Simulation summary

Calculations on a (100) film of RuZn3 (about 7 Å thick, with Ag for the outermost Zn) with PBEsol yield an average DOS within approximately ±0.2 eV of the Fermi level of 0.677 states/eV per atom, a spin polarisation near the Fermi level of -5.55 % and a largest local magnetic moment (spin contribution) of 0.729 μ_B. Calculations on TiNb2C (P63/mmc) with PBEsol yield an average DOS within approximately ±0.2 eV of the Fermi level of 1.138 states/eV per atom. With r²SCAN, we obtain for the rhombohedral AuAg4(10-11) surface (R-3m) (9.9 Å slab) an average DOS within approximately ±0.2 eV of the Fermi level of 0.249 states/eV per atom. With HSE06, we obtain for tetragonal LaMnRuP2 (I-4m2) an average DOS within approximately ±0.2 eV of the Fermi level of 0.396 states/eV per atom.